{"compound": "BaPbZr2O6", "space_group": "Cm", "method": "GW (G₀W₀@PBE)", "computed smallest direct gap [eV]": 5.006}